Calculations on thermal ALD of TiN on N/Ti-terminated TiN(100) using TiCl4 and then (CH3)3CNH2 (doses: 10 Pa for 2 s then 100 Pa for 10 s, with 5 s purges) with a mean-field microkinetic model on RPBE//rev-vdW-DF2 (worse than guessing on published processes) (remark: this model missed its lab check; the model lacks some of a nitride's states, so a lack of growth may be false; no growth of TiN; that may be false, as this functional puts deposition too far uphill) yield a net N growth per cycle (400 °C) of 0.00 atoms/nm² and a net Ti growth per cycle (400 °C) of 0.00 atoms/nm².